polar orthorhombic (Pca21) ZrO₂ with La on 6.25% of the cation sites and compensating vacancies on 1.56% of the O sites, with the dopants filling adjacent cation planes in turn, normal to the polar phase's b axis, stress-free Zr₃₀La₂O₆₃ cell, monodomain, 1 = long axis, 3 = polarization direction with fluorite as the nonpolar reference; HSE06 (remark: not checked against measurements); 33 component of the piezoelectric strain tensor d: -1.7 pm/V; 31 component of the piezoelectric strain tensor d: -6.0 pm/V; 32 component of the piezoelectric strain tensor d: -2.1 pm/V; 15 component of the piezoelectric strain tensor d: -7.4 pm/V; 24 component of the piezoelectric strain tensor d: 6.9 pm/V; effective d33,f of a film clamped by its substrate, along c: -3.87 pm/V
wurtzite GaN with Mg on 8.33% of the cation sites and Sn on 8.33% of the cation sites, stress-free, one quasi-random Ga40Mg4Sn4N48 cell, single domain; LDA (remark: the same calculation in r2SCAN+rVV10 missed its lab check); 33 component of the piezoelectric strain tensor d: 3.9 pm/V; 31 component of the piezoelectric strain tensor d: -2.0 pm/V; 15 component of the piezoelectric strain tensor d: -4.1 pm/V; effective d33,f of a film clamped by its substrate, along c: 2.85 pm/V
HfO₂ (polar orthorhombic, No. 29) doped with Y and Ta on 6.25% and 6.25% of the cation sites respectively, zero stress, single Hf₂₈Y₂Ta₂O₆₄ SQS, single domain, axis 1 ∥ long axis, axis 3 ∥ P (fluorite reference); PBEsol (remark: not checked against measurements); 33 component of the piezoelectric strain tensor d: -2.1 pm/V; 31 component of the piezoelectric strain tensor d: -2.8 pm/V; 32 component of the piezoelectric strain tensor d: -1.8 pm/V; 15 component of the piezoelectric strain tensor d: -2.5 pm/V; 24 component of the piezoelectric strain tensor d: 8.0 pm/V; effective d33,f of a film clamped by its substrate, along c: -3.60 pm/V
HfO₂ in the polar orthorhombic Pca2_1 structure with Al replacing 6.25% and Si replacing 3.12% of the cations, charge-balanced by vacancies on 1.56% of the O sites, zero stress, single Hf₂₉Al₂SiO₆₃ SQS, single domain, axis 1 ∥ long axis, axis 3 ∥ P (fluorite reference); r2SCAN (remark: not checked against measurements; uncertain, as one strain is very soft); 33 component of the piezoelectric strain tensor d: -3.0 pm/V; 31 component of the piezoelectric strain tensor d: -6.8 pm/V; 32 component of the piezoelectric strain tensor d: -0.6 pm/V; 15 component of the piezoelectric strain tensor d: -29.7 pm/V; 24 component of the piezoelectric strain tensor d: 10.7 pm/V
polar orthorhombic (Pca21) ZrO2 with Sc on 6.25% of the cation sites and V on 6.25% of the cation sites, stress-free, one quasi-random Zr28Sc2V2O64 cell, single domain, axis 1 the long one and 3 along the polarization as counted from fluorite; r2SCAN+rVV10 (remark: not checked against measurements); 33 component of the piezoelectric strain tensor d: -3.5 pm/V; 31 component of the piezoelectric strain tensor d: -6.7 pm/V; 32 component of the piezoelectric strain tensor d: -4.4 pm/V; 15 component of the piezoelectric strain tensor d: -9.1 pm/V; 24 component of the piezoelectric strain tensor d: 9.4 pm/V; effective d33,f of a film clamped by its substrate, along c: -6.46 pm/V
wurtzite-type Al₀.₈₃Sc₀.₁₇N with yttrium substituted on 4.17% of the cation sites, σ = 0, monodomain, single SQS configuration, Al₃₈Sc₈Y₂N₄₈; LDA (remark: the same calculation in r2SCAN+rVV10 missed its lab check); 33 component of the piezoelectric strain tensor d: 14.0 pm/V; 31 component of the piezoelectric strain tensor d: -5.5 pm/V; 15 component of the piezoelectric strain tensor d: -3.6 pm/V; effective d33,f of a film clamped by its substrate, along c: 8.40 pm/V
polar orthorhombic (Pca21) HfO₂ with Sc on 18.8% of the cation sites and compensating vacancies on 4.69% of the O sites, zero stress, single Hf₂₆Sc₆O₆₁ SQS, single domain, axis 1 ∥ long axis, axis 3 ∥ P (fluorite reference); r2SCAN+rVV10 (remark: not checked against measurements; the polar phase is strongly distorted; a more distorted form of the stress-free polar phase is lower; functionals disagree widely); 33 component of the piezoelectric strain tensor d: 1.8 pm/V; effective d33,f of a film clamped by its substrate, along c: 1.85 pm/V
(Be, Hf)-codoped w-GaN with Be on 12.5% and Hf on 12.5% of cation sites, σ = 0, monodomain, single SQS configuration, Ga₃₆Be₆Hf₆N₄₈; r2SCAN+rVV10 (remark: this method missed its lab check); 33 component of the piezoelectric strain tensor d: 9.0 pm/V; 31 component of the piezoelectric strain tensor d: -3.6 pm/V; 15 component of the piezoelectric strain tensor d: -2.5 pm/V; effective d33,f of a film clamped by its substrate, along c: 6.00 pm/V
wurtzite Al₀.₇₅Sc₀.₂₅N doped with Ca on 6.25% of cation sites and charge-compensated by vacancies on 2.08% of the N sites, σ = 0, monodomain, single SQS configuration, Al₃₃Sc₁₂Ca₃N₄₇; LDA (remark: the same calculation in r2SCAN+rVV10 missed its lab check); 33 component of the piezoelectric strain tensor d: 24.1 pm/V; 31 component of the piezoelectric strain tensor d: -8.9 pm/V; 15 component of the piezoelectric strain tensor d: -3.9 pm/V; effective d33,f of a film clamped by its substrate, along c: 13.36 pm/V
wurtzite GaN with Sc on 33.3% of the cation sites, with the dopants filling whole columns along c, stress-free, Ga32Sc16N48 cell, single domain; HSE06 (remark: the same calculation in r2SCAN+rVV10 missed its lab check); 33 component of the piezoelectric strain tensor d: 9.5 pm/V; 31 component of the piezoelectric strain tensor d: -3.8 pm/V; 15 component of the piezoelectric strain tensor d: -3.2 pm/V; effective d33,f of a film clamped by its substrate, along c: 5.98 pm/V
wurtzite GaN with Mg on 6.25% of the cation sites and compensating vacancies on 2.08% of the N sites, stress-free, one quasi-random Ga45Mg3N47 cell, single domain; r2SCAN (remark: the same calculation in r2SCAN+rVV10 missed its lab check); 33 component of the piezoelectric strain tensor d: 3.0 pm/V; 31 component of the piezoelectric strain tensor d: -1.6 pm/V; 15 component of the piezoelectric strain tensor d: -3.3 pm/V; effective d33,f of a film clamped by its substrate, along c: 2.22 pm/V
(Be, Sn)-codoped w-AlN with Be on 4.17% and Sn on 4.17% of cation sites, σ = 0, monodomain, single SQS configuration, Al₄₄Be₂Sn₂N₄₈; LDA (remark: the same calculation in r2SCAN+rVV10 missed its lab check); 33 component of the piezoelectric strain tensor d: 6.0 pm/V; 31 component of the piezoelectric strain tensor d: -2.5 pm/V; 15 component of the piezoelectric strain tensor d: -3.2 pm/V; effective d33,f of a film clamped by its substrate, along c: 4.50 pm/V
polar orthorhombic (Pca21) Hf₀.₅Zr₀.₅O₂ with Gd on 6.25% of the cation sites and compensating vacancies on 1.56% of the O sites, zero stress, single Hf₁₅Zr₁₅Gd₂O₆₃ SQS, single domain, axis 1 ∥ long axis, axis 3 ∥ P (fluorite reference); r2SCAN (remark: not checked against measurements); 33 component of the piezoelectric strain tensor d: -1.9 pm/V; 31 component of the piezoelectric strain tensor d: -3.0 pm/V; 32 component of the piezoelectric strain tensor d: -2.6 pm/V; 15 component of the piezoelectric strain tensor d: -3.4 pm/V; 24 component of the piezoelectric strain tensor d: 7.6 pm/V; effective d33,f of a film clamped by its substrate, along c: -3.61 pm/V
wurtzite Al0.67Sc0.33N with Ca on 2.08% of the cation sites and Hf on 2.08% of the cation sites, stress-free, one quasi-random Al30Sc16HfCaN48 cell, single domain; PBEsol (remark: the same calculation in r2SCAN+rVV10 missed its lab check); 33 component of the piezoelectric strain tensor d: 34.3 pm/V; 31 component of the piezoelectric strain tensor d: -12.2 pm/V; 15 component of the piezoelectric strain tensor d: -2.6 pm/V; effective d33,f of a film clamped by its substrate, along c: 15.91 pm/V
(Sr, Si)-codoped w-AlN with Sr on 4.17% and Si on 4.17% of cation sites, σ = 0, monodomain, single SQS configuration, Al₄₄Sr₂Si₂N₄₈; HSE06 (remark: the same calculation in r2SCAN+rVV10 missed its lab check); 33 component of the piezoelectric strain tensor d: 5.6 pm/V; 31 component of the piezoelectric strain tensor d: -2.2 pm/V; 15 component of the piezoelectric strain tensor d: -3.3 pm/V; effective d33,f of a film clamped by its substrate, along c: 4.20 pm/V
HfO₂ in the polar orthorhombic Pca2_1 structure with La replacing 6.25% and Ce replacing 3.12% of the cations, charge-balanced by vacancies on 1.56% of the O sites, zero stress, single Hf₂₉La₂CeO₆₃ SQS, single domain, axis 1 ∥ long axis, axis 3 ∥ P (fluorite reference); r2SCAN+rVV10 (remark: not checked against measurements); 33 component of the piezoelectric strain tensor d: -2.7 pm/V; 31 component of the piezoelectric strain tensor d: -2.1 pm/V; 32 component of the piezoelectric strain tensor d: -2.0 pm/V; 15 component of the piezoelectric strain tensor d: -2.7 pm/V; 24 component of the piezoelectric strain tensor d: 6.9 pm/V; effective d33,f of a film clamped by its substrate, along c: -4.06 pm/V
wurtzite GaN with Mg on 6.25% of the cation sites and W on 2.08% of the cation sites, stress-free, one quasi-random Ga44Mg3WN48 cell, single domain; HSE06 (remark: the same calculation in r2SCAN+rVV10 missed its lab check); 33 component of the piezoelectric strain tensor d: 3.0 pm/V; 31 component of the piezoelectric strain tensor d: -1.5 pm/V; 15 component of the piezoelectric strain tensor d: -2.9 pm/V; effective d33,f of a film clamped by its substrate, along c: 2.23 pm/V
ZrO₂ in the polar orthorhombic Pca2_1 structure with Si replacing 6.25% of the cations, the dopants filling adjacent (001) cation planes of the polar phase in turn, stress-free Zr₃₀Si₂O₆₄ cell, monodomain, 1 = long axis, 3 = polarization direction with fluorite as the nonpolar reference; PBEsol (remark: not checked against measurements); 33 component of the piezoelectric strain tensor d: -1.6 pm/V; 31 component of the piezoelectric strain tensor d: -1.7 pm/V; 32 component of the piezoelectric strain tensor d: -4.4 pm/V; 15 component of the piezoelectric strain tensor d: -3.1 pm/V; 24 component of the piezoelectric strain tensor d: 11.2 pm/V; effective d33,f of a film clamped by its substrate, along c: -3.57 pm/V
polar orthorhombic HfO₂ (space group Pca2_1) with 6.25% of the cations replaced by Ta and 3.12% of the anions replaced by N, zero stress, single Hf₃₀Ta₂O₆₂N₂ SQS, single domain, axis 1 ∥ long axis, axis 3 ∥ P (fluorite reference); r2SCAN (remark: not checked against measurements); 33 component of the piezoelectric strain tensor d: -1.2 pm/V; 31 component of the piezoelectric strain tensor d: -4.6 pm/V; 32 component of the piezoelectric strain tensor d: -1.9 pm/V; 15 component of the piezoelectric strain tensor d: -4.1 pm/V; 24 component of the piezoelectric strain tensor d: 7.1 pm/V; effective d33,f of a film clamped by its substrate, along c: -3.03 pm/V
Al:HfO₂ (polar Pca2_1, 12.5% cation substitution, dopants clustered on adjacent sites, compensating vacancies on 3.12% of O sites), stress-free Hf₂₈Al₄O₆₂ cell, monodomain, 1 = long axis, 3 = polarization direction with fluorite as the nonpolar reference; HSE06 (remark: not checked against measurements); 33 component of the piezoelectric strain tensor d: -2.8 pm/V; 31 component of the piezoelectric strain tensor d: -5.3 pm/V; 32 component of the piezoelectric strain tensor d: -0.2 pm/V; 15 component of the piezoelectric strain tensor d: -4.9 pm/V; 24 component of the piezoelectric strain tensor d: 4.4 pm/V; effective d33,f of a film clamped by its substrate, along c: -3.89 pm/V
wurtzite GaN with Ca on 12.5% of the cation sites and Hf on 12.5% of the cation sites, stress-free, one quasi-random Ga36Ca6Hf6N48 cell, single domain; LDA (remark: the same calculation in r2SCAN+rVV10 missed its lab check); 33 component of the piezoelectric strain tensor d: 9.3 pm/V; 31 component of the piezoelectric strain tensor d: -3.9 pm/V; 15 component of the piezoelectric strain tensor d: -4.0 pm/V; effective d33,f of a film clamped by its substrate, along c: 5.70 pm/V
wurtzite AlN with Zn on 12.5% of the cation sites and Mo on 4.17% of the cation sites, stress-free, one quasi-random Al40Zn6Mo2N48 cell, single domain; r2SCAN (remark: the same calculation in r2SCAN+rVV10 missed its lab check); 33 component of the piezoelectric strain tensor d: 6.3 pm/V; 31 component of the piezoelectric strain tensor d: -2.4 pm/V; 15 component of the piezoelectric strain tensor d: -2.5 pm/V; effective d33,f of a film clamped by its substrate, along c: 4.66 pm/V
(Mg, W)-codoped w-GaN with Mg on 37.5% and W on 12.5% of cation sites, σ = 0, monodomain, single SQS configuration, Ga₂₄Mg₁₈W₆N₄₈; r2SCAN (remark: the same calculation in r2SCAN+rVV10 missed its lab check; the gap is narrow, which makes responses unsure); 33 component of the piezoelectric strain tensor d: 10.8 pm/V; 31 component of the piezoelectric strain tensor d: -3.3 pm/V; 15 component of the piezoelectric strain tensor d: -3.1 pm/V; effective d33,f of a film clamped by its substrate, along c: 7.81 pm/V
O-doped wurtzite AlN with O on 6.25% of anion sites and charge-compensating vacancies on 2.08% of cation sites, relaxed lattice, Al₄₇N₄₅O₃ simulation cell, single ferroelectric domain; r2SCAN+rVV10 (remark: this method missed its lab check); 33 component of the piezoelectric strain tensor d: 5.4 pm/V; 31 component of the piezoelectric strain tensor d: -2.3 pm/V; 15 component of the piezoelectric strain tensor d: -2.8 pm/V; effective d33,f of a film clamped by its substrate, along c: 4.04 pm/V
Hf₀.₅Zr₀.₅O₂ (polar orthorhombic, Pca2_1) with Ca on 3.12% of cation sites and O-site vacancies of which 1.56% of O sites are compensating and 3.12% uncompensated, zero stress, single Zr₁₆Hf₁₅CaO₆₁ SQS, single domain, axis 1 ∥ long axis, axis 3 ∥ P (fluorite reference); r2SCAN+rVV10 (remark: not checked against measurements); 33 component of the piezoelectric strain tensor d: -2.1 pm/V; 31 component of the piezoelectric strain tensor d: -1.4 pm/V; 32 component of the piezoelectric strain tensor d: -2.4 pm/V; 15 component of the piezoelectric strain tensor d: -0.7 pm/V; 24 component of the piezoelectric strain tensor d: 8.5 pm/V; effective d33,f of a film clamped by its substrate, along c: -3.30 pm/V
wurtzite Al₀.₆₇Sc₀.₃₃N doped with Be on 12.5% of cation sites and charge-compensated by vacancies on 4.17% of the N sites, σ = 0, monodomain, single SQS configuration, Al₂₆Sc₁₆Be₆N₄₆; r2SCAN (remark: the same calculation in r2SCAN+rVV10 missed its lab check); 33 component of the piezoelectric strain tensor d: 27.8 pm/V; 31 component of the piezoelectric strain tensor d: -9.3 pm/V; 15 component of the piezoelectric strain tensor d: -1.5 pm/V; effective d33,f of a film clamped by its substrate, along c: 15.43 pm/V
B-doped wurtzite AlN (25% of cations replaced), dopants in full columns along [0001], relaxed lattice, Al₃₆B₁₂N₄₈ simulation cell, single ferroelectric domain; HSE06 (remark: the same calculation in r2SCAN+rVV10 missed its lab check); 33 component of the piezoelectric strain tensor d: 4.7 pm/V; 31 component of the piezoelectric strain tensor d: -1.8 pm/V; 15 component of the piezoelectric strain tensor d: -1.1 pm/V; effective d33,f of a film clamped by its substrate, along c: 3.44 pm/V
polar orthorhombic (Pca21) Hf0.5Zr0.5O2 with Ta on 3.12% of the cation sites and N on 1.56% of the anion sites, stress-free, one quasi-random Zr16Hf15TaO63N cell, single domain, axis 1 the long one and 3 along the polarization as counted from fluorite; r2SCAN+rVV10 (remark: not checked against measurements); 33 component of the piezoelectric strain tensor d: -2.1 pm/V; 31 component of the piezoelectric strain tensor d: -2.9 pm/V; 32 component of the piezoelectric strain tensor d: -2.4 pm/V; 15 component of the piezoelectric strain tensor d: -2.9 pm/V; 24 component of the piezoelectric strain tensor d: 7.7 pm/V; effective d33,f of a film clamped by its substrate, along c: -3.75 pm/V
ZrO₂ (polar orthorhombic, No. 29) doped with In and Ta on 3.12% and 3.12% of the cation sites respectively, zero stress, single Zr₃₀InTaO₆₄ SQS, single domain, axis 1 ∥ long axis, axis 3 ∥ P (fluorite reference); PBEsol (remark: not checked against measurements); 33 component of the piezoelectric strain tensor d: -2.5 pm/V; 31 component of the piezoelectric strain tensor d: -3.0 pm/V; 32 component of the piezoelectric strain tensor d: -2.8 pm/V; 15 component of the piezoelectric strain tensor d: -3.3 pm/V; 24 component of the piezoelectric strain tensor d: 9.5 pm/V; effective d33,f of a film clamped by its substrate, along c: -4.36 pm/V
(Li, Ta)-codoped w-AlN with Li on 4.17% and Ta on 4.17% of cation sites, σ = 0, monodomain, single SQS configuration, Al₄₄Li₂Ta₂N₄₈; LDA (remark: the same calculation in r2SCAN+rVV10 missed its lab check); 33 component of the piezoelectric strain tensor d: 8.7 pm/V; 31 component of the piezoelectric strain tensor d: -3.4 pm/V; 15 component of the piezoelectric strain tensor d: -3.1 pm/V; effective d33,f of a film clamped by its substrate, along c: 6.21 pm/V
ferroelectric ZrO₂ (space group Pca2_1) with lanthanum on 12.5% of the cation sites filling contiguous a-normal cation layers in succession and compensated by vacancies on 3.12% of the oxygen sites, stress-free Zr₂₈La₄O₆₂ cell, monodomain, 1 = long axis, 3 = polarization direction with fluorite as the nonpolar reference; r2SCAN (remark: not checked against measurements; a more distorted form of the stress-free polar phase is lower); 33 component of the piezoelectric strain tensor d: -0.3 pm/V; 31 component of the piezoelectric strain tensor d: -5.3 pm/V; 32 component of the piezoelectric strain tensor d: -8.7 pm/V; 15 component of the piezoelectric strain tensor d: -2.3 pm/V; 24 component of the piezoelectric strain tensor d: 6.3 pm/V; effective d33,f of a film clamped by its substrate, along c: -3.40 pm/V
wurtzite AlN with Ca on 16.7% of the cation sites and Zr on 16.7% of the cation sites, stress-free, one quasi-random Al32Ca8Zr8N48 cell, single domain; r2SCAN (remark: the same calculation in r2SCAN+rVV10 missed its lab check); 33 component of the piezoelectric strain tensor d: 13.5 pm/V; 31 component of the piezoelectric strain tensor d: -5.7 pm/V; 15 component of the piezoelectric strain tensor d: -3.9 pm/V; effective d33,f of a film clamped by its substrate, along c: 7.58 pm/V